Calculated properties

r²SCAN gives a Ga atom (bonded to 5 O; 3.07 Å from the defect) at interstitial H (charge +1; as a hydroxyl; nearest metals Zn at 2.4 Å, In at 2.7 Å, Zn at 2.9 Å, Ga at 3.0 Å and Zn at 3.0 Å) in a-InGaZnO$_4$ model prepared by cooling at 3 K/ps (remark: not checked against measurements; a learned potential made the glass; includes a lasting rearrangement of the glass; without the cell's charged background, about 0.2 eV higher per unit of positive charge; with the core hole its sign may differ) an initial-state Ga 1s core-level binding energy shift relative to the Ga average in the defect-free film of -0.04 eV and an initial-state contribution to the Ga 1s binding energy shift, referenced to the same atom with no defect present of -0.30 eV. LAK on r2SCAN geometries predicts that a Ga atom (bonded to 4 O; 3.90 Å from the defect) at interstitial H (charge -1; as a hydroxyl; nearest metals Zn at 2.4 Å, Zn at 2.5 Å, In at 2.7 Å, Zn at 2.8 Å and Zn at 3.3 Å) in amorphous In-Ga-Zn oxide (In:Ga:Zn = 1:1:2) (remark: such values missed their lab check; a learned potential made the glass; metals trap two of the electrons, and in HSE06 such forms are almost never as stable as charge +1; includes a lasting rearrangement of the glass) has a quadrupole interaction constant C_Q of the ⁷¹Ga nucleus of -14.4 MHz. r²SCAN gives a N vacancy defect (VN) in aluminium nitride (AlN) (M$_{tot}$ = 0 μ_B at q = +3, M$_{tot}$ = 1 μ_B at q = +2) (remark: this method missed its lab check) a (3+/2+) triple donor level above the valence band of 0.19 eV and a (3+/2+) triple donor level below the conduction band of 4.72 eV. r2SCAN+rVV10 predicts that a C atom (bonded to 3 H and C) of intact adsorbed BuOH on O-precovered Ru(0001) (0.25 ML, hcp sites, 2×2) (surface concentration Γ = 0.99 nm⁻²) has a smallest bond length d(C–H) of 1.09 Å, a C-H bond length (max) of 1.10 Å, a r(C-C) of 1.52 Å and a perpendicular height above the outermost heavy atom of the adsorbate-free substrate of 2.8 Å. LDA gives SrTiO$_3$ (perovskite, 8 f.u.) with Ga-for-Ti substitution (×1) and interstitial H (×1) (lowest in energy of the configurations tested, no applied stress, space group Pm, referred to pseudocubic axes a ≤ b ≤ c) (remark: the same calculation in PBEsol on the r2SCAN+rVV10 structure missed its lab check) an ion-clamped dielectric constant in the a direction of 5.84, an optical dielectric constant along the b axis of 5.74 and an optical permittivity ε$_∞$ along c of 5.95. r2SCAN with semicore states predicts that an O atom (bonded to 3 Ga at 1.82 to 1.89 Å) in In-Ga-O in the amorphous phase (In:Ga at. ratio 1:5) (quenched structure 1, no defects) (remark: such values missed their lab check; a learned potential made the glass) has a C_Q (e²qQ/h) of ¹⁷O of 5.30 MHz. rev-vdW-DF2 gives Cu_2 on clean MgO(100) (putative global minimum, unreacted with the surface) (remark: the same calculation in r2SCAN+rVV10 missed its lab check) an energy gain per atom on clustering of isolated adatoms (positive if clustering is favorable) of 0.80 eV, an energy required to detach a single atom from the cluster onto the bare surface as an isolated adatom of 1.60 eV, a per-atom energy with the bulk metal as zero of 1.75 eV and a cohesive energy per atom of the adsorbed cluster, including its bonding to the surface, vs. free atoms (positive = bound) of 1.84 eV. transition-state theory on optB88-vdW//r2SCAN+rVV10 gives the reaction Si-H* + Hacac → Si-acac* + H2 (Hacac = acetylacetone (enol)) on Si(100)-(2×1), with one H on each dimer atom (1.18 nm² cell, gas at 10 Pa) (remark: not checked against measurements) an E$_a$ for desorption of the gaseous product (Arrhenius, 250 °C) of 0.01 eV and a log10 of the desorption rate constant of the gaseous product in s⁻¹ at 250 °C of 12.3. rev-vdW-DF2 gives SiClF$_2$* → SiClF* + F* on the Ni/Si-terminated NiSi(010) surface (lattice parameters b < a < c) a Si-F bond length in the transition state (breaking bond) of 2.15 Å, an abs(ν$_{imag}$) at the TS, rigid slab of 77 cm⁻¹, a net charge on the adsorbate at the saddle point (Bader partitioning) of -0.57 e and an E$_{ZPE}$(TS) − E$_{ZPE}$(IS) of -0.03 eV. r²SCAN gives zinc-blende-type Al$_{0.83}$Sc$_{0.17}$N alloyed with In at a cation fraction of 16.7% (zero stress, one Al$_{32}$Sc$_8$In$_8$N$_{48}$ special quasirandom structure (SQS)) (remark: not checked against measurements) a unit-cell edge length a of 4.554 Å. HSE06 on r2SCAN geometries predicts that an O atom (bonded to 1 In, 1 Ga and 2 Zn at 1.90 to 2.19 Å) in amorphous InGaZnO_x (In/Ga/Zn molar ratio 4/2/3) (quenched structure 1, no defects) (remark: such values missed their lab check; a learned potential made the glass) has a C_Q (e²qQ/h) of ¹⁷O of 2.86 MHz. PBE0-D3(BJ) gives gaseous VBr3 a minimum V-Br distance from the central atom to a ligand of 2.289 Å, a longest V-Br bond length, centre to ligand of 2.301 Å, a partial charge on the central V from IAO population analysis of 1.10 e and a net atomic charge of the central vanadium atom by Bader partitioning of 1.56 e. ωB97M-V//r2SCAN+rVV10 gives OH on an unpassivated Si$_{0.5}$Ge$_{0.5}$(100) film surface, buckled dimers, primitive (2×2) reconstruction (molecular adsorption, coverage 0.82 nm⁻²) (remark: the same calculation in r2SCAN+rVV10 missed its lab check; one random arrangement of the alloy) an electronic adsorption energy ΔE$_{ads}$, exothermic negative of -4.45 eV. HSE06 on r2SCAN geometries predicts that an O atom (bonded to 3 Ga; 3.27 Å from the defect) (the lower in coupling of 2 such) at interstitial H (charge +1; as a hydroxyl; nearest metals Ga at 2.4 Å, Ga at 2.5 Å, Ga at 2.6 Å, Ga at 2.7 Å and Ga at 3.2 Å) in amorphous Ga2O3 (remark: such values missed their lab check; a learned potential made the glass) has a C_Q (e²qQ/h) of ¹⁷O of -2.74 MHz. DD-r2SCAN gives the H–vacancy complex (H$_\text{i}$–Vac$_\text{P}$) in gallium monophosphide (GaP) (most favourable atomic arrangement for each defect charge) (remark: not checked against measurements) a relaxation volume of the defect with charge 0 of -12.1 Å3, a min. slope of formation energy vs. (001) biaxial tensile strain across orientational variants of the defect, charge 0 of -8 meV/%, a largest (most positive or least negative) strain derivative of the formation energy among defect orientations, (001) biaxial tension, q = 0 of 251 meV/%, a lowest slope of formation energy vs. tensile strain among defect orientations, uniaxial stress along [110], charge 0 of -4 meV/% and a strain derivative of the defect formation energy for uniaxial stress along [110] (tensile strain positive), charge state 0, maximum over defect orientations of 140 meV/%. a collision-limit estimate on PBE0-D3(BJ) predicts that the gas-phase reaction AsMe2(SiH3) → AsMe2 + SiH3 (remark: not checked against measurements) has a log10 of an upper bound on the high-pressure rate constant in s⁻¹ at 200 °C of -10.4, a log10 of an upper bound on the high-pressure rate constant in s⁻¹ at 300 °C of -5.5 and a log10 of an upper bound on the high-pressure rate constant in s⁻¹ at 400 °C of -2.0. r2SCAN+rVV10 gives a single Mo adatom on Cu(111) with Pt in a quarter of its top layer (remark: the added element's arrangement is assumed) a shortest adatom–Cu bond length at the saddle point of the hop with the lowest activation energy of 2.47 Å, an elevation above the unadsorbed surface's outermost atom at the activated state of the easiest hop of 1.99 Å, a q$_{Bader}$(TS), lowest-barrier hop of 0.52 e and an abs(m$_s$) of the adatom from Hirshfeld partitioning, saddle point of the lowest-barrier hop of 4.22 Bohr magnetons. LDA predicts that Zn/Ti co-substituted wurtzite GaN with cation-site fractions of 16.7% Zn and 16.7% Ti ((0001) film, biaxial strain ε = +2%, one Ga$_{32}$Zn$_8$Ti$_8$N$_{48}$ quasirandom cell, no domain walls) (remark: not checked against measurements) has a piezoelectric modulus e$_{33}$ of 1.51 C m⁻², a piezoelectric modulus e$_{31}$ of -0.26 C m⁻², a piezoelectric modulus e$_{15}$ of -0.15 C m⁻² and a thin-film piezoelectric stress constant e31,f (clamped) of -0.85 C m⁻². r²SCAN predicts that Se on O's site in monoclinic HfO2 (space group P21/c) (charge +2, on the O site with 3 Hf at 2.04 to 2.14 Å) has an atoms-in-molecules (AIM) charge of one oxygen atom 4.2 Å from the defect's center of -1.33 e and an atoms-in-molecules (AIM) charge of one oxygen atom 4.3 Å from the defect's center of -1.33 e. LAK gives tetragonal Ca1 Si2 Zn2 (space group #139) (r2SCAN-relaxed structure) a ballistic conductance per unit area across the (001) plane of 0.218 ×10¹⁵ S/m², a ballistic conductance per unit area across the (100) plane of 0.284 ×10¹⁵ S/m², a ballistic conductance per unit area across the (110) plane of 0.273 ×10¹⁵ S/m², a ballistic conductance per unit area across the (101) plane of 0.281 ×10¹⁵ S/m² and a ballistic conductance per unit area across the (111) plane of 0.273 ×10¹⁵ S/m². TASK on r2SCAN geometries gives heavily doped Ge (Fd-3m) with P substituting for 0.781% of the host atoms (3.4×10²⁰ cm⁻³) (periodic neutral impurities, r2SCAN lattice of the undoped host, spin-orbit coupling neglected, conduction band minimum taken at the L point) (remark: not checked against measurements) a doping-induced energy shift of the bottom level of the split CB edge manifold of -0.262 eV, a lowest-sublevel spectral weight of the split conduction band minimum (CBM) of 10 %, a doping-induced energy shift of the second level from the bottom of the split CB edge manifold of -0.044 eV and an unfolded spectral weight of the second-lowest component of the split conduction band minimum of 85 %. LAK ΔSCF on r2SCAN geometries gives an O atom (neighbours In at 2.09 Å (which has 5 O), In at 2.12 Å (4 O), In at 2.23 Å (6 O), In at 2.47 Å (7 O); 2.52 Å from the defect) at an O vacancy (charge 0; the missing O was bonded to 3 In; nearest metals In at 1.8 Å, In at 1.9 Å, In at 2.5 Å, In at 3.2 Å and Zn at 3.5 Å) in amorphous InGaZnO_x (In/Ga/Zn molar ratio 2/1/2) (remark: not checked against measurements; a learned potential made the glass) an O 1s core-level shift (CLS) from the mean O binding energy in the pristine film of 0.02 eV. ωB97M-V//r2SCAN+rVV10 predicts that the etch reaction SrF2(s) + 2 H2(g) → SrH2(g) + 2 HF(g) of SrF$_2$ bulk phase (space group Fm-3m) (remark: only r2SCAN+rVV10 has a lab check's verdict) has an overall reaction energy, normalised to the number of atoms removed of 9.01 eV. r2SCAN+rVV10 gives a free-standing α-PbO$_2$-type (Pbcn) GeO$_2$(110) slab with 4 cation layers (indexing cell: 4.3 × 5.3 × 4.8 Å, adsorbates: none) (remark: this method missed its lab check) a surface relaxation of the metal-layer spacing d_1,2 compared with the bulk crystal (first layer outermost, mean of both surfaces) of -0.7 % and a surface relaxation of the metal-layer spacing d_2,3 compared with the bulk crystal (first layer outermost, mean of both surfaces) of -0.5 %. transition-state theory on optB88-vdW//r2SCAN+rVV10 (no better than guessing on published processes) predicts that the initial uptake of tetrakis(dimethylamido)zirconium with no inhibitor on clean Ru(0001) vs. amorphous SiO$_2$ with 4.1 OH/nm² (partial pressure of the precursor: 10 Pa) (remark: r2SCAN+rVV10 missed its lab check on sticking probabilities; first steps on ideal surfaces, not a film's selectivity; one patch of a glass that a learned potential made; the slab has a lower form; this approach missed its lab check on selectivity; uptake on Ru(0001) may be too high; uptake on SiO2 may be too high) has a log10[uptake rate on Ru(0001) / uptake rate on SiO$_2$] at 150 °C of 0.0, a log10[uptake rate on Ru(0001) / uptake rate on SiO$_2$] at 250 °C of 0.0 and a log10[uptake rate on Ru(0001) / uptake rate on SiO$_2$] at 350 °C of 0.0. HSE06-D3(BJ)//r2SCAN+rVV10 predicts that the reaction O-H* + Hf(MeCp)2Me(OMe) → O-Hf(MeCp)2Me* + MeOH (Hf(MeCp)2Me(OMe) = methoxo(methyl)bis(methylcyclopentadienyl)hafnium) at a full inhibitor layer of bis(dimethylamino)dimethylsilane (bound by SiMe2(NMe2)2 + H* → SiC4H12N* + C2H7N; 2.1 per nm²), less one molecule per cell, on amorphous SiO2 with 4.1 OH per nm² (1.45 nm² cell) (remark: not checked against measurements; one patch of a glass that a learned potential made; the reference layer relaxed to a lower form; the slab has a lower form) has an energy of the transition state with respect to the separated reactants of -0.26 eV, an E$_a$ from the adsorbed state of 0.77 eV, a ΔE$_{TS}$, inhibited minus uninhibited surface, each at its best site of 0.68 eV, an energy of the adsorbed products relative to the separated reactants of -0.50 eV and a reaction energy between isolated reactants and isolated products of -0.55 eV. LAK on r2SCAN geometries predicts that an In atom (bonded to 6 O; to 5 O without the defect; 3.80 Å from the defect) at an O vacancy holding one H (charge +1; as H on metal; the missing O was bonded to 4 In; nearest metals In at 2.1 Å, In at 2.2 Å, In at 2.3 Å, In at 2.6 Å and In at 3.5 Å) in amorphous InGaZnO_x (In/Ga/Zn molar ratio 10/1/1) (remark: such values missed their lab check, which had only other elements; a learned potential made the glass; the sign means little, as η is near 1) has an indium-115 quadrupolar coupling C_Q of -349 MHz. HSE predicts that P42/nmc-phase ZrO$_2$ whose cation sites are 12.5% V and whose anion sites are 6.25% N (zero stress, one Zr$_{28}$V$_4$O$_{60}$N$_4$ special quasirandom structure (SQS)) (remark: not checked against measurements; the tetragonal cell is distorted, and is tetragonal only on average) has a tr(ε$_∞$)/3 of 4.98. ωB97M-V//ωB97X-D3(BJ) gives gaseous HfF2(NH3) (name: amminedifluorohafnium) (remark: the spin-orbit correction may lower a closed shell slightly too much) a relative electronic energy of the triplet (singlet = 0) of 0.67 eV. B3LYP-D4/C-PCM predicts that the first intermediate in the aqueous oxidation of the Si-Ge bond of SiH2(OH)-Ge(SiH3)3 (a cluster model of SiGe) by H2O2 (3 further explicit waters, etchant at 1 mol/L, multistep oxidation; at this point: adduct) has a Si(central)–Ge(leaving) bond length of 2.429 Å. r2SCAN+rVV10 predicts that a (111)-stacked superlattice of perovskite-structured SrTiO$_3$ and CaZrO$_3$ (1 cation layers alternating with 1, unstressed Pc phase) (remark: not checked against measurements) has a mean bond distance around Ti of 1.966 Å, a minimum first-shell bond length R$_{min}$ of Ti of 1.949 Å, an ECN of Ti of 6, a maximum displacement d$_{max}$ of Ti from its ideal site of 0.02 Å and a maximum displacement d$_{max}$ of O from its ideal site of 0.52 Å. rev-vdW-DF2//r2SCAN+rVV10 gives the etch step F2(g) → F (on 1 O) + F (on 1 Ti) (F2 breaking its F-F bond) on clean rutile TiO$_2$(110) surface (1.15 nm² slab cell) (remark: not checked against measurements; sensitive to the slab's thickness) an adsorption energy of the unreacted molecule (negative = exothermic) of -0.21 eV and a reaction energy ΔE$_r$ from the isolated reactants to the product of -2.50 eV.